Computed values

1. Cd₈Te₇Se in F4̄3m, conduction electrons: HSE06 with spin–orbit coupling S (900 K, doping 1e+18 cm⁻³) -360 μV K⁻¹, S (900 K, doping 1e+19 cm⁻³) -178 μV K⁻¹, S (900 K, doping 1e+20 cm⁻³) -63 μV K⁻¹